DFT results

We ran r2SCAN on monoclinic LaAu3Ge2 [C2/m, No. 12] and found that its net magnetic moment μ is 0.0 μB per atom.
We ran r2SCAN on the chalcopyrite BeGeAs2(110) surface and found that its ionization potential (IP) is 5.2 eV.
When tetragonal yttrium tetraboride (YB4) [P4/mbm, No. 127] is calculated with r2SCAN, the ΔEf is -0.7 eV/atom. Experimentally, it has a formation enthalpy of -261.7 kJ/mol (UB4 type, 298 K, reaction calorimetry with Pt).
When interstitial Ne in Pd2Te [Pnma] is calculated with r2SCAN, the effective volume of one added neon atom is 16.3 Å³ and the net spin moment change of the simulation cell after inserting one neon atom is 0.00 Bohr magnetons.